DFT results

amorphous HfO2 with 6.7 OH per nm², reaction [C5H13O2Si]* + Ru(tmm)(CO)3 → [C5H13O2Si]Ru(tmm)(CO)2* + CO (Ru(tmm)(CO)3 = tricarbonyl(trimethylenemethane)ruthenium) at a full inhibitor layer of trimethoxy(propyl)silane (bound by Si(nPr)(OMe)3 + H* → SiC5H13O2* + CH4O; 2.5 per nm²), 1.19 nm² cell / r2SCAN+rVV10 (remark: one patch of a glass that a learned potential made) / atoms-in-molecules (AIM) charge of the reacting O atom at the transition state -1.39 e / atoms-in-molecules (AIM) charge of the reacting Ru atom at the transition state 0.88 e / atoms-in-molecules (AIM) charge of the reacting C atom at the transition state 1.14 e
substitutional hydrogen on an oxygen site, H_O, in amorphous indium gallium zinc oxide (In:Ga:Zn = 3:1:1), mean over sites / DD-PBE0 (remark: a learned potential made the glass; not checked against measurements; in r2SCAN it would probably ionise first at some sites) / minimum barrier for a single hop converting M–H to hydroxyl, q = +1 1.17 eV / lowest Em for one H jump from metal to metal, charge +1 1.40 eV
a-Al2O3 (7.2 OH/nm²), surface O atom (bonded to H and Al, and to Mo of the adsorbate; 0.5 Å below the adsorbate-free surface's top heavy atom) beside reacted Mo(NMe2)4 (turned into C8H25MoN4 (with H from the slab, on O)), coverage 0.90 per nm² / HSE06 ΔSCF on r2SCAN+rVV10 geometries (remark: its lab check passed, but had no case like this; one small patch, and a learned potential made the glass; the surface is metastable, as it has a lower form; other products may be lower) / O 1s core ionization energy (relative to the vacuum level of the surface with no adsorbate, calibrated using one experimental peak) 536.86 eV / O 1s core-level shift with respect to the substrate line 0.87 eV
atomic Cl adsorbed on bare diamond(100), with symmetric dimers (2×1), coverage 0.99 per nm² / rev-vdW-DF2//r2SCAN+rVV10 (remark: the same calculation in r2SCAN+rVV10 missed its lab check) / adsorption energy (negative if bound) -3.08 eV / E(adsorbate/surface) − E(surface) − ½E(Cl2) -1.67 eV
oxidation of the Si–Si bond in the silicon cluster model SiH(OH)2-SiH3 by HO2⁻ in aqueous solution, 3 further explicit waters, etchant at 1 mol/L, multistep oxidation / ωB97M-V/C-PCM//B3LYP-D4 (remark: this method missed its lab check) / complexation free energy at 25 °C (reactant complex minus separated reactants) -19.3 kJ mol⁻¹ / G(TS1) − G(separated reactants) for Si–O formation at 25 °C 6.7 kJ mol⁻¹ / Gibbs free energy change for forming the intermediate adduct from the separated reactants at 25 °C -12.1 kJ mol⁻¹ / ΔG(25 °C) for separated reactants → TS2 (Si–Si and O–O cleavage with Si–O formation and H transfer) 3.7 kJ mol⁻¹ / G(product complex) − G(separated reactants) at 25 °C -564.6 kJ mol⁻¹
rock-salt ZnO, stress-free, space group Fm-3m, pseudocubic axes a ≤ b ≤ c, single domain at 0 K and fixed strain / r2SCAN+rVV10 with PBEsol's Born charges and ε∞ / static relative permittivity along the a axis 21.5 / b-axis static k value 21.5 / static εr along c 21.5
zinc-blende BAs, nitrogen substituting for arsenic, charge -1, 1 unpaired electron, N relaxed off the site, no free-carrier scattering, 1e20 defects/cm³, 300 K, relaxation-time approximation / HSE06 (partly with r2SCAN force constants) + T-matrix and Boltzmann transport (remark: the same calculation in r2SCAN missed its lab check on dopants that give free carriers; leaves out scattering by the defect's spin or reorientation; from a small supercell, whose images affect the defect strongly) / 50% accumulation frequency of the lattice thermal conductivity 2.7 THz / mean free path below which phonons carry 50% of the heat 350 nm
Cu(111) with adsorbed CuCl / optB88-vdW//rev-vdW-DF2 (remark: the same calculation in rev-vdW-DF2 missed its lab check on binding energies) / harmonic ΔG_ads at 200 °C, 10 Pa -1.29 eV / harmonic ΔG_ads at 300 °C, 10 Pa -1.06 eV / harmonic ΔG_ads at 400 °C, 10 Pa -0.83 eV
pair of neutral Zn and Pt atoms in vacuum, lowest electronic state found, classical scattering by the repulsive part of the potential, by centre-of-mass energy / scalar-relativistic LDA (remark: not checked against measurements) / σm at 100 eV 4.47 Å² / σm at 300 eV 2.90 Å² / σm at 1000 eV 1.66 Å² / σm at 3000 eV 0.936 Å²
the gas-phase dissociative electron attachment e⁻ + SiH(OMe) → SiH⁻ + OCH3 / r2SCAN-D4//ωB97X-D3(BJ) (remark: not checked against measurements) / thermodynamic energy threshold E_thr at 0 K 2.94 eV
gas-phase dissociative electron attachment e⁻ + Ti(OEt)3 → Ti(OEt)2 + OEt⁻ / B2GP-PLYP-D3(BJ)//ωB97X-D3(BJ) (remark: not checked against measurements) / thermodynamic energy threshold E_thr at 0 K 3.04 eV
reaction of HF with Si(NH2)3–NHSi(CH3)3 (model compound for SiCN) that cleaves the Si–N linkage in aqueous solution, 3 further explicit waters, etchant at 1 mol/L, associative path / r2SCAN-D4/SMD//B3LYP-D4 (remark: this method missed its lab check) / ΔG‡ of TS4 (Si–N bond scission) measured from the separated reactants at 25 °C -18.4 kJ mol⁻¹ / G(product complex) − G(separated reactants) at 25 °C -83.1 kJ mol⁻¹